1. isolated neutral Be–Os atom pair, lowest-energy electronic state found: scalar-relativistic r2SCAN energy of the highest occupied orbital at an internuclear distance of 0.15 Å -6.47 eV, energy of the highest occupied orbital at an internuclear distance of 0.2 Å -6.54 eV, energy of the highest occupied orbital at an internuclear distance of 0.25 Å -6.71 eV, energy of the highest occupied orbital at an internuclear distance of 0.3 Å -6.95 eV, energy of the highest occupied orbital at an internuclear distance of 0.35 Å -6.54 eV, energy of the highest occupied orbital at an internuclear distance of 0.4 Å -5.81 eV
2. isolated neutral Br–Tl atom pair, lowest-energy electronic state found: scalar-relativistic r2SCAN energy of the highest occupied orbital at an internuclear distance of 1.4 Å -4.06 eV, energy of the highest occupied orbital at an internuclear distance of 1.5 Å -4.26 eV, energy of the highest occupied orbital at an internuclear distance of 1.6 Å -4.49 eV, energy of the highest occupied orbital at an internuclear distance of 1.8 Å -5.01 eV, energy of the highest occupied orbital at an internuclear distance of 2 Å -5.57 eV, energy of the highest occupied orbital at an internuclear distance of 2.2 Å -6.06 eV
3. an isolated pair of neutral Cl and Te atoms, lowest electronic state found: scalar-relativistic r2SCAN energy of the highest occupied orbital at an internuclear distance of 0.6 Å -3.05 eV, energy of the highest occupied orbital at an internuclear distance of 0.7 Å -3.73 eV, energy of the highest occupied orbital at an internuclear distance of 0.8 Å -3.51 eV, energy of the highest occupied orbital at an internuclear distance of 0.9 Å -3.37 eV, energy of the highest occupied orbital at an internuclear distance of 1 Å -3.44 eV, energy of the highest occupied orbital at an internuclear distance of 1.1 Å -3.51 eV
4. isolated neutral P–Sn atom pair, lowest-energy electronic state found: scalar-relativistic r2SCAN energy of the highest occupied orbital at an internuclear distance of 2 Å -6.13 eV, energy of the highest occupied orbital at an internuclear distance of 2.2 Å -5.68 eV